Computed values

- shorted BaTiO$_3$ FeCAP (P4mm phase, (001) orientation) with RuO$_2$-terminated SrRuO$_3$(001) on both sides, 17 cation planes thick, ending in BaO, cubic perovskite SrRuO3 strained to fit the film, abrupt single-domain model, with Sr in place of all the outermost cations at its top interface, polarized away from the top interface: r2SCAN+rVV10 (remark: not checked against measurements; sensitive to spin) D at the film center 18.8 μC cm⁻²
- short-circuited Cr(110)/wurtzite GaN(0001)/Cr(110) capacitor, 8 cation planes thick, bcc Cr strained to fit the film, single domain: r2SCAN+rVV10 (remark: not checked against measurements; an interface reacted; sensitive to spin; carriers spilled into the film in r2SCAN+rVV10, so barriers and fields reflect a pinned band edge, not the interface) D at the film center 141.7 μC cm⁻²